Computed values

| compound | space group | functional | density [g/cc] | energy relative to the most stable decomposition products [meV/atom] | cohesive energy of the solid [eV atom⁻¹] |
|---|---|---|---|---|---|
| MnInO3 | P6_3/mmc | r²SCAN | 6.27 | -4 | 4.80 |